DFT results

* BaMgNi2O6 (R-3): r2SCAN calculated band gap Eg 1.62 eV
* KBiTi2O6 (I4mm, No. 107): HSE06 calculated band gap Eg 3.97 eV; vs experiment: K0.5Bi0.5TiO3 (alloy, P4mm): optical gap 3.01 eV (ceramic, direct-gap Tauc plot, UV-visible Tauc plot)
* cryolite-type Na3CrF6: HSE06 calculated band gap Eg 6.01 eV
* RbNa2PO4 (Pmn21, No. 31): r2SCAN calculated band gap Eg 4.79 eV
* CuAu-ordered CuAlSe2 (P-4m2, No. 115): DD-r2SCANH with spin-orbit coupling calculated band gap Eg 2.16 eV; vs experiment: CuAlSe2 (chalcopyrite, I-42d): band gap 2.71 eV
* BaSrHgGe (P4/nmm, No. 129): HSE06 calculated band gap Eg 0.15 eV
* Cd2InAlSb2Te2 (C2): DD-r2SCANH with spin-orbit coupling calculated band gap Eg 1.23 eV
* Bi2O3 (Pnma): r2SCANh calculated band gap Eg 3.01 eV; vs experiment: Bi2O3 (phase not stated): band gap 2.8 eV (n-type electrode)
* Ba4BiSb3O12 (R-3, No. 148): r2SCAN calculated band gap Eg 1.50 eV
* Nd4NiSi3O13 (P63, No. 173): HSE06 (remark: 4f levels left out) calculated band gap Eg 4.96 eV
* Zn4Si10O23F2 (C2, No. 5): HSE06 calculated band gap Eg 5.80 eV
* Lu2Zr4O11 (Cm, No. 8): HSE06 calculated band gap Eg 5.56 eV